Compound; System; Theory; Remark; Result
2×1-reconstructed Si(100) slab with both atoms of every dimer singly Cl-terminated; "O atom (in C4H11O3P; bonded to H and P; donating an H bond to Cl; one of 2 alike) of reacted BuPO3H2 (bonded to the surface, from which Cl came loose), coverage 0.42 per nm²"; r2SCAN+rVV10; other products may be lower; "r(O-H) 1.00 angstrom; r(O-P) 1.55 angstrom; H···acceptor distance of the hydrogen bond donated to Cl 2.02 angstrom; vertical distance above the highest heavy atom of the adsorbate-free surface 1.6 angstrom"
bare a-HfO2; "surface O atom (bonded to H and 2 Hf; donating an H bond to O; 0.2 Å above the adsorbate-free surface's top heavy atom) beside reacted EtOH (split into C2H5O (on Hf) and H (on O)), coverage 0.84 per nm²"; r2SCAN+rVV10; "one small patch, and a learned potential made the glass; other products may be lower"; "r(O-H) 1.01 angstrom; length of the shortest oxygen–hafnium bond 2.12 angstrom; longest O–Hf bond length 2.14 angstrom; H···acceptor distance of the hydrogen bond donated to O 1.60 angstrom"
α-quartz SiO2(10-10) with 7.6 vicinal silanols per nm²; "surface O atom (bonded to H and Si, and to Al of the adsorbate; donating an H bond to O; 0.1 Å below the adsorbate-free surface's top heavy atom) beside intact adsorbed AlCl3, coverage 0.76 per nm²"; r2SCAN+rVV10; -; "r(O-H) 1.04 angstrom; r(O-Si) 1.66 angstrom; O(surface)-Al(adsorbate) bond distance 1.85 angstrom; H···acceptor distance of the hydrogen bond donated to O 1.46 angstrom"
hydroxylated m-ZrO2(-111) slab with 4.5 bridge-bonded OH per nm² of surface; "surface O atom (bonded to H and 2 Zr; donating an H bond to O; 0.3 Å below the adsorbate-free surface's top heavy atom) beside intact adsorbed SiMe3(OEt), coverage 0.75 per nm²"; r2SCAN+rVV10; a bond of the surface opens; "r(O-H) 0.96 angstrom; length of the shortest oxygen–zirconium bond 2.19 angstrom; longest O–Zr bond length 2.36 angstrom; H···acceptor distance of the hydrogen bond donated to O 2.04 angstrom"
hydroxylated wurtzite ZnO(10-10), with 3.0 terminal OH, 3.0 bridging OH and 3.0 H2O per nm² of surface; "surface O atom (bonded to H and Zn, and to Al of the adsorbate; 0.2 Å above the adsorbate-free surface's top heavy atom) beside the adsorbed product of the step O-H* + AlMe2(OiPr) → O-AlMe(OiPr)* + CH4, coverage 0.75 per nm²"; r2SCAN+rVV10; the product may have lower forms; "r(O-H) 0.96 angstrom; r(O-Zn) 1.96 angstrom; O(surface)-Al(adsorbate) bond distance 1.81 angstrom"
hydroxylated α-Al2O3(0001) (15.3 bridging OH/nm²); "surface O atom (bonded to H and Al, and to W of the adsorbate; donating 2 H bonds to O; 0.7 Å above the adsorbate-free surface's top heavy atom) beside intact adsorbed WOCl4, coverage 0.73 per nm²"; r2SCAN+rVV10; a bond of the surface opens; "r(O-H) 0.99 angstrom; r(O-Al) 2.16 angstrom; O(surface)-W(adsorbate) bond distance 2.01 angstrom; minimum hydrogen–acceptor distance in hydrogen bonds donated to oxygen 1.92 angstrom"
rutile SnO2(110) bearing terminal and bridging OH at 4.7 and 4.7 nm⁻² respectively; "surface O atom (bonded to H and Sn, and to Zn of the adsorbate; 0.1 Å above the adsorbate-free surface's top heavy atom; one of 2 alike) beside the adsorbed product of the step O-H* + O-ZnEt* → (O)2Zn* + C2H6 (earlier: ZnEt2 binds at O-H and loses Et as C2H6), coverage 0.78 per nm²"; r2SCAN+rVV10; the product may have lower forms; "r(O-H) 0.97 angstrom; r(O-Sn) 2.08 angstrom; O(surface)-Zn(adsorbate) bond distance 2.02 angstrom"
diamond(100)-(2×1), with one H on each dimer atom; "O atom (in OH; bonded to H, and to C of the surface) of reacted atomic O (turned into OH (with H from the slab, on C)), coverage 0.99 per nm²"; r2SCAN+rVV10; other products may be lower; "r(O-H) 0.96 angstrom; O–C bond length to the surface 1.42 angstrom; vertical distance above the highest heavy atom of the adsorbate-free surface 1.3 angstrom"
hydroxyl-terminated hexagonal La2O3(0001) with a surface OH density of 10.0 nm⁻²; "O atom (bonded to H and C; donating an H bond to O) of intact adsorbed acetic acid, coverage 0.83 per nm²"; r2SCAN+rVV10; "one of several forms of this termination; the surface is metastable, as it has a lower form; at best metastable, as a reacted form is lower; a bond of the surface opens"; "r(O-H) 1.01 angstrom; r(O-C) 1.37 angstrom; H···acceptor distance of the hydrogen bond donated to O 1.57 angstrom; vertical distance above the highest heavy atom of the adsorbate-free surface 1.7 angstrom"